Relaxed structures from a DFT study of interstitial Ti at the 90° Shockley partial in Si (Fd-3m)

They can include metastable forms and reference structures, such as a clean host or a free molecule. Learned potentials proposed many of the starting structures, and made any amorphous part.

The defect in the dipole's cell (Si576Ti, charge -2, net moment 1 μB), relaxed in r2SCAN:
577
Lattice="18.8433 -18.9121 -0.0004 21.0148 18.9121 -0.0003 0 0 15.3992" pbc="T T T"
Si 16.447 -13 0.038
Si 23.082 -12.988 0.043
Si 18.663 -12.206 0.035
Si 25.254 -12.151 0.039
Si 11.925 -9.851 0.026
Si 7.477 -6.654 0.044
Si 9.707 -5.788 0.042
Si 30.696 5.856 0.024
Si 32.948 6.661 0.038
Si 26.25 9.065 0.001
Si 28.491 9.858 0.025
Si 15.179 12.149 0.023
Si 21.756 12.211 0.029
Si 17.349 12.991 0.029
Si 23.97 13.003 0.04
Si 21.004 -16.15 0.089
Si 16.543 -15.359 0.071
Si 9.699 -3.371 0.063
Si 31.873 -3.123 0.051
Si 5.071 -2.746 0.097
Si 37.957 -0.396 0.149
Si 35.348 2.737 0.084
Si 8.644 2.896 0.126
Si 30.696 3.476 0.082
Si 4.337 3.571 0.094
Si 17.256 15.343 0.072
Si 23.875 15.362 0.077
Si 19.429 16.157 0.078
Si 4.737 -0.39 0.241
Si 2.481 0.404 0.169
Si 35.701 0.387 0.197
Si 31.561 -0.887 0.306
Si 9.095 0.617 0.518
Si 11.359 0.619 1.442
Si 15.743 -0.401 1.709
Si 29.061 -0.437 1.694
Si 13.15 -3.478 1.83
Si 19.897 -3.545 1.843
Si 26.481 -3.541 1.84
Si 28.689 -2.773 1.823
Si 15.448 -2.747 1.83
Si 22.131 -2.734 1.841
Si 22.368 -0.381 1.801
Si 18.001 0.388 1.776
Si 24.607 0.421 1.782
Si 18.283 2.735 1.829
Si 11.772 2.904 1.791
Si 20.514 3.549 1.845
Si 13.987 3.59 1.813
Si 14.051 5.93 1.85
Si 15.284 -9.853 1.926
Si 21.948 -9.838 1.922
Si 28.518 -9.794 1.873
Si 17.517 -9.063 1.918
Si 24.145 -9.022 1.915
Si 30.733 -6.78 1.868
Si 17.554 -6.699 1.881
Si 24.174 -6.674 1.882
Si 13.083 -5.858 1.881
Si 19.787 -5.904 1.877
Si 26.381 -5.888 1.864
Si 24.932 2.766 1.86
Si 27.213 3.538 1.901
Si 20.629 5.907 1.876
Si 27.306 5.901 1.913
Si 16.26 6.69 1.871
Si 22.859 6.705 1.888
Si 9.684 6.801 1.867
Si 16.285 9.032 1.905
Si 22.898 9.066 1.918
Si 11.901 9.815 1.87
Si 18.479 9.847 1.915
Si 25.128 9.856 1.931
Si 17.687 -16.147 2.005
Si 19.885 -15.35 2.006
Si 13.072 -13.047 1.969
Si 19.783 -12.993 1.965
Si 15.301 -12.227 1.957
Si 21.981 -12.194 1.962
Si 10.81 -9.028 1.954
Si 10.826 -6.623 1.956
Si 32.931 -6.025 1.968
Si 6.321 -5.883 1.974
Si 32.897 -3.705 2.04
Si 6.252 -3.511 2.009
Si 35.001 -2.761 2.002
Si 8.471 -2.646 2.023
Si 31.912 2.627 1.985
Si 5.437 2.77 2.029
Si 34.153 3.484 1.991
Si 7.565 3.663 2.038
Si 7.505 5.995 1.969
Si 29.574 6.634 1.966
Si 29.604 9.037 1.955
Si 18.445 12.201 1.951
Si 25.108 12.224 1.96
Si 20.642 13.001 1.959
Si 20.541 15.357 1.997
Si 22.736 16.154 2.009
Si 1.411 -0.398 2.087
Si 34.596 -0.413 2.122
Si 39.017 0.405 2.074
Si 32.267 0.25 2.228
Si 5.808 0.422 2.187
Si 8.086 -0.308 2.377
Si 12.379 -0.307 3.435
Si 27.889 0.343 3.561
Si 14.671 0.399 3.612
Si 29.637 -3.739 3.745
Si 12.029 -2.649 3.747
Si 19.067 -0.406 3.714
Si 25.65 -0.382 3.7
Si 21.307 0.41 3.733
Si 14.995 2.744 3.731
Si 10.77 3.755 3.741
Si 18.632 -9.847 3.847
Si 25.223 -9.819 3.844
Si 14.161 -9.058 3.846
Si 20.847 -9.05 3.842
Si 27.419 -9.043 3.801
Si 14.195 -6.676 3.81
Si 20.88 -6.692 3.807
Si 27.421 -6.723 3.787
Si 29.639 -6.044 3.784
Si 16.447 -5.908 3.802
Si 23.092 -5.884 3.802
Si 16.55 -3.546 3.762
Si 23.197 -3.529 3.77
Si 18.809 -2.757 3.766
Si 25.415 -2.734 3.753
Si 28.342 2.666 3.791
Si 21.589 2.761 3.775
Si 17.218 3.527 3.756
Si 23.841 3.558 3.788
Si 17.326 5.882 3.791
Si 23.959 5.92 3.814
Si 10.776 6.061 3.78
Si 12.996 6.738 3.779
Si 19.538 6.694 3.804
Si 26.206 6.706 3.838
Si 12.999 9.059 3.797
Si 19.574 9.052 3.835
Si 15.205 9.81 3.838
Si 21.787 9.851 3.847
Si 21.006 -16.151 3.937
Si 16.541 -15.358 3.921
Si 16.447 -12.998 3.887
Si 23.081 -12.989 3.892
Si 18.663 -12.206 3.883
Si 25.253 -12.153 3.888
Si 11.923 -9.861 3.875
Si 7.477 -6.652 3.895
Si 9.707 -5.786 3.893
Si 9.7 -3.37 3.914
Si 31.768 -2.888 3.934
Si 5.074 -2.746 3.945
Si 35.344 2.741 3.929
Si 30.691 3.348 3.895
Si 4.338 3.57 3.943
Si 30.706 5.773 3.883
Si 32.935 6.648 3.888
Si 26.247 9.078 3.861
Si 28.491 9.862 3.88
Si 15.181 12.138 3.884
Si 21.759 12.211 3.879
Si 17.345 12.996 3.879
Si 23.972 13.003 3.89
Si 17.25 15.351 3.921
Si 23.879 15.362 3.925
Si 19.426 16.157 3.927
Si 37.937 -0.399 3.996
Si 2.49 0.404 4.013
Si 35.669 0.383 4.036
Si 8.643 2.895 3.976
Si 4.744 -0.39 4.088
Si 31.255 -0.607 4.239
Si 9.095 0.616 4.366
Si 29.018 -0.59 5.341
Si 11.358 0.62 5.291
Si 15.744 -0.401 5.564
Si 18 0.385 5.635
Si 24.614 0.418 5.636
Si 11.772 2.904 5.641
Si 28.518 -9.793 5.724
Si 30.734 -6.782 5.717
Si 17.556 -6.696 5.732
Si 24.163 -6.687 5.731
Si 13.084 -5.859 5.731
Si 19.788 -5.902 5.729
Si 26.369 -5.914 5.711
Si 26.432 -3.575 5.683
Si 13.15 -3.478 5.68
Si 19.898 -3.544 5.697
Si 28.647 -2.885 5.656
Si 15.45 -2.747 5.682
Si 22.132 -2.734 5.695
Si 22.374 -0.381 5.661
Si 18.279 2.734 5.682
Si 24.948 2.761 5.704
Si 20.508 3.548 5.702
Si 27.246 3.502 5.716
Si 13.985 3.592 5.663
Si 14.049 5.932 5.701
Si 20.627 5.907 5.728
Si 16.261 6.684 5.72
Si 22.856 6.706 5.741
Si 9.684 6.802 5.717
Si 11.902 9.814 5.722
Si 13.082 -13.03 5.817
Si 19.783 -12.994 5.814
Si 15.309 -12.218 5.807
Si 21.98 -12.196 5.811
Si 15.288 -9.847 5.776
Si 21.944 -9.842 5.772
Si 17.52 -9.059 5.768
Si 10.811 -9.03 5.802
Si 24.14 -9.031 5.765
Si 10.827 -6.625 5.806
Si 32.918 -5.986 5.795
Si 6.321 -5.881 5.825
Si 32.86 -3.651 5.843
Si 31.939 2.641 5.842
Si 34.164 3.508 5.842
Si 27.322 5.877 5.751
Si 7.505 5.995 5.82
Si 29.588 6.622 5.8
Si 16.289 9.022 5.753
Si 29.607 9.028 5.801
Si 22.897 9.068 5.77
Si 18.48 9.846 5.762
Si 25.125 9.864 5.787
Si 18.448 12.201 5.796
Si 25.107 12.23 5.813
Si 20.645 13.001 5.807
Si 20.547 15.356 5.842
Si 17.692 -16.145 5.851
Si 19.888 -15.349 5.854
Si 6.252 -3.509 5.859
Si 34.991 -2.763 5.851
Si 8.471 -2.645 5.873
Si 1.419 -0.398 5.926
Si 39.03 0.408 5.904
Si 5.435 2.77 5.879
Si 7.564 3.663 5.888
Si 22.741 16.154 5.855
Si 34.605 -0.417 5.986
Si 5.809 0.423 6.038
Si 32.303 0.291 6.106
Si 8.088 -0.307 6.227
Si 12.376 -0.306 7.287
Si 28.047 0.308 7.365
Si 25.746 -0.384 7.508
Si 14.665 0.398 7.462
Si 27.424 -6.72 7.64
Si 29.643 -6.041 7.635
Si 29.649 -3.736 7.604
Si 16.553 -3.544 7.614
Si 23.207 -3.523 7.622
Si 18.813 -2.755 7.62
Si 25.429 -2.729 7.606
Si 12.028 -2.649 7.597
Si 19.075 -0.404 7.571
Si 21.322 0.41 7.593
Si 14.99 2.743 7.581
Si 28.381 2.659 7.617
Si 21.598 2.76 7.623
Si 17.213 3.526 7.607
Si 23.855 3.556 7.633
Si 10.77 3.756 7.591
Si 17.324 5.879 7.641
Si 10.776 6.063 7.631
Si 12.994 6.742 7.631
Si 16.453 -12.992 7.736
Si 23.081 -12.989 7.743
Si 18.668 -12.202 7.734
Si 25.253 -12.153 7.739
Si 11.926 -9.856 7.726
Si 18.636 -9.842 7.698
Si 25.224 -9.818 7.695
Si 14.164 -9.054 7.697
Si 20.851 -9.046 7.693
Si 27.42 -9.041 7.653
Si 7.477 -6.654 7.744
Si 14.197 -6.673 7.661
Si 20.885 -6.688 7.658
Si 16.45 -5.906 7.653
Si 23.099 -5.88 7.653
Si 9.707 -5.788 7.742
Si 30.719 3.372 7.74
Si 30.712 5.788 7.733
Si 23.964 5.917 7.662
Si 19.535 6.695 7.654
Si 26.215 6.692 7.676
Si 32.942 6.657 7.738
Si 12.997 9.065 7.651
Si 19.573 9.053 7.684
Si 26.251 9.068 7.704
Si 15.204 9.815 7.673
Si 21.786 9.853 7.697
Si 28.493 9.859 7.726
Si 15.179 12.145 7.703
Si 21.759 12.212 7.728
Si 17.348 12.992 7.722
Si 23.971 13.007 7.741
Si 21.002 -16.15 7.789
Si 16.551 -15.352 7.769
Si 9.699 -3.371 7.763
Si 31.789 -2.897 7.784
Si 5.074 -2.744 7.795
Si 37.971 -0.394 7.828
Si 35.357 2.752 7.775
Si 8.642 2.897 7.827
Si 4.335 3.57 7.794
Si 17.259 15.344 7.759
Si 23.878 15.365 7.776
Si 19.433 16.158 7.768
Si 4.74 -0.389 7.937
Si 2.486 0.405 7.861
Si 35.726 0.4 7.862
Si 31.328 -0.614 8.116
Si 9.092 0.618 8.219
Si 11.355 0.62 9.143
Si 29.1 -0.581 9.229
Si 15.739 -0.401 9.412
Si 26.454 -3.56 9.537
Si 13.149 -3.478 9.53
Si 19.909 -3.54 9.548
Si 28.674 -2.87 9.518
Si 15.447 -2.747 9.531
Si 22.147 -2.729 9.548
Si 22.433 -0.381 9.502
Si 17.996 0.389 9.482
Si 24.705 0.406 9.473
Si 18.279 2.736 9.53
Si 24.967 2.756 9.545
Si 11.77 2.904 9.492
Si 27.262 3.492 9.548
Si 13.984 3.592 9.514
Si 20.509 3.55 9.545
Si 15.292 -9.842 9.626
Si 21.948 -9.838 9.623
Si 28.518 -9.79 9.576
Si 17.524 -9.056 9.619
Si 24.144 -9.026 9.616
Si 30.732 -6.766 9.578
Si 17.561 -6.693 9.583
Si 24.171 -6.679 9.582
Si 32.934 -6.017 9.629
Si 13.083 -5.859 9.581
Si 19.794 -5.899 9.58
Si 26.377 -5.902 9.564
Si 14.048 5.932 9.551
Si 20.627 5.908 9.576
Si 27.329 5.869 9.59
Si 29.589 6.628 9.647
Si 16.259 6.687 9.566
Si 22.857 6.706 9.588
Si 9.684 6.804 9.568
Si 16.287 9.027 9.593
Si 22.897 9.068 9.619
Si 11.9 9.825 9.576
Si 18.479 9.847 9.612
Si 25.127 9.857 9.631
Si 18.448 12.201 9.643
Si 17.685 -16.144 9.706
Si 19.884 -15.349 9.707
Si 13.09 -13.023 9.667
Si 19.784 -12.992 9.665
Si 15.315 -12.213 9.657
Si 21.982 -12.194 9.662
Si 10.811 -9.03 9.652
Si 10.827 -6.625 9.656
Si 6.32 -5.881 9.673
Si 32.898 -3.698 9.665
Si 6.25 -3.509 9.709
Si 35.012 -2.772 9.688
Si 8.47 -2.645 9.723
Si 31.965 2.642 9.679
Si 5.436 2.771 9.729
Si 34.177 3.517 9.692
Si 7.564 3.664 9.739
Si 7.505 5.997 9.671
Si 29.607 9.032 9.65
Si 25.108 12.226 9.661
Si 20.644 13.002 9.655
Si 20.546 15.358 9.689
Si 22.74 16.156 9.705
Si 1.42 -0.396 9.778
Si 34.693 -0.417 9.799
Si 39.032 0.41 9.757
Si 32.445 0.308 9.896
Si 5.804 0.422 9.888
Si 8.083 -0.308 10.078
Si 12.374 -0.306 11.135
Si 28.141 0.318 11.283
Si 14.665 0.4 11.311
Si 12.026 -2.649 11.446
Si 19.082 -0.405 11.408
Si 25.816 -0.376 11.379
Si 21.332 0.407 11.418
Si 14.994 2.744 11.43
Si 10.77 3.756 11.441
Si 18.638 -9.842 11.549
Si 25.228 -9.813 11.546
Si 14.164 -9.054 11.547
Si 20.853 -9.043 11.543
Si 27.424 -9.032 11.504
Si 14.197 -6.674 11.51
Si 20.891 -6.684 11.509
Si 27.432 -6.708 11.494
Si 29.642 -6.004 11.496
Si 16.45 -5.906 11.502
Si 23.107 -5.872 11.505
Si 29.67 -3.688 11.482
Si 16.552 -3.544 11.462
Si 23.227 -3.515 11.476
Si 18.813 -2.755 11.466
Si 25.455 -2.716 11.465
Si 28.379 2.668 11.462
Si 21.598 2.759 11.464
Si 17.216 3.532 11.456
Si 23.853 3.551 11.467
Si 17.324 5.887 11.49
Si 23.963 5.913 11.506
Si 10.776 6.062 11.481
Si 12.994 6.743 11.481
Si 19.536 6.697 11.503
Si 26.215 6.684 11.517
Si 12.997 9.065 11.5
Si 19.572 9.054 11.534
Si 15.208 9.805 11.522
Si 21.785 9.854 11.546
Si 15.188 12.129 11.547
Si 21.005 -16.149 11.639
Si 16.538 -15.355 11.628
Si 16.451 -12.995 11.588
Si 23.083 -12.986 11.593
Si 18.667 -12.203 11.585
Si 25.255 -12.149 11.59
Si 11.927 -9.857 11.576
Si 7.475 -6.651 11.593
Si 9.706 -5.787 11.592
Si 9.698 -3.37 11.613
Si 31.847 -2.935 11.585
Si 5.072 -2.745 11.646
Si 35.337 2.745 11.638
Si 30.71 3.366 11.57
Si 4.338 3.572 11.644
Si 30.715 5.786 11.574
Si 32.943 6.655 11.588
Si 26.251 9.063 11.551
Si 28.49 9.863 11.571
Si 21.756 12.213 11.578
Si 17.352 12.99 11.573
Si 23.97 13.004 11.59
Si 17.265 15.343 11.608
Si 23.875 15.363 11.626
Si 19.437 16.158 11.619
Si 37.976 -0.394 11.687
Si 2.483 0.405 11.716
Si 35.731 0.396 11.721
Si 8.642 2.896 11.676
Si 31.431 -0.652 11.786
Si 4.739 -0.389 11.79
Si 9.092 0.616 12.068
Si 11.356 0.62 12.992
Si 29.364 -0.401 13.158
Si 15.745 -0.401 13.258
Si 22.407 -0.381 13.341
Si 18.002 0.388 13.323
Si 24.668 0.41 13.293
Si 11.772 2.904 13.341
Si 28.518 -9.791 13.425
Si 30.731 -6.767 13.424
Si 17.556 -6.698 13.431
Si 24.19 -6.659 13.432
Si 13.083 -5.858 13.43
Si 19.79 -5.902 13.428
Si 26.401 -5.864 13.415
Si 13.15 -3.478 13.379
Si 19.904 -3.543 13.394
Si 26.524 -3.509 13.389
Si 15.449 -2.745 13.38
Si 22.14 -2.731 13.391
Si 28.739 -2.712 13.383
Si 18.282 2.737 13.377
Si 24.948 2.757 13.388
Si 20.515 3.549 13.392
Si 27.234 3.489 13.381
Si 13.986 3.592 13.362
Si 14.05 5.931 13.4
Si 20.628 5.907 13.424
Si 27.317 5.867 13.44
Si 16.26 6.692 13.42
Si 22.859 6.704 13.434
Si 9.684 6.803 13.417
Si 11.899 9.825 13.424
Si 13.073 -13.047 13.517
Si 19.786 -12.99 13.515
Si 15.303 -12.228 13.508
Si 21.985 -12.188 13.512
Si 15.285 -9.853 13.476
Si 21.955 -9.831 13.472
Si 17.518 -9.062 13.468
Si 10.81 -9.028 13.5
Si 24.153 -9.011 13.465
Si 10.826 -6.623 13.505
Si 32.943 -6.042 13.475
Si 6.32 -5.883 13.524
Si 32.93 -3.729 13.479
Si 35.026 -2.769 13.543
Si 31.896 2.597 13.51
Si 7.505 5.996 13.52
Si 29.573 6.635 13.475
Si 16.285 9.034 13.452
Si 29.603 9.038 13.495
Si 22.897 9.066 13.467
Si 18.479 9.848 13.463
Si 25.127 9.855 13.479
Si 18.446 12.201 13.497
Si 25.107 12.225 13.51
Si 20.642 13.002 13.508
Si 20.542 15.358 13.545
Si 17.691 -16.145 13.554
Si 19.888 -15.347 13.555
Si 6.249 -3.51 13.559
Si 8.469 -2.646 13.573
Si 1.415 -0.398 13.634
Si 39.025 0.408 13.619
Si 5.435 2.77 13.579
Si 34.132 3.482 13.565
Si 7.564 3.664 13.588
Si 22.737 16.154 13.558
Si 34.683 -0.415 13.664
Si 32.407 0.243 13.668
Si 5.804 0.422 13.74
Si 8.084 -0.308 13.928
Si 12.379 -0.306 14.985
Si 25.645 -0.405 15.243
Si 27.854 0.345 15.233
Si 14.669 0.398 15.158
Ti 30.26 0.994 15.2
Si 27.426 -6.714 15.341
Si 29.635 -6.014 15.342
Si 29.645 -3.698 15.314
Si 16.551 -3.544 15.311
Si 23.205 -3.531 15.319
Si 18.81 -2.755 15.313
Si 25.431 -2.752 15.306
Si 12.029 -2.648 15.296
Si 19.075 -0.404 15.255
Si 21.321 0.411 15.266
Si 14.995 2.743 15.279
Si 21.599 2.76 15.316
Si 17.217 3.529 15.305
Si 23.855 3.555 15.323
Si 10.771 3.756 15.291
Si 17.325 5.885 15.341
Si 10.777 6.061 15.33
Si 12.996 6.74 15.328
Si 12.999 9.062 15.346
Si 18.634 -9.847 15.397
Si 25.225 -9.815 15.394
Si 14.164 -9.054 15.396
Si 20.849 -9.049 15.391
Si 27.421 -9.037 15.352
Si 14.196 -6.673 15.359
Si 20.883 -6.692 15.356
Si 16.449 -5.906 15.351
Si 23.097 -5.883 15.352
Si 28.25 2.728 15.364
Si 23.962 5.916 15.357
Si 19.537 6.695 15.353
Si 26.213 6.689 15.371
Si 19.572 9.053 15.385
Si 15.204 9.818 15.383
Si 21.786 9.852 15.396
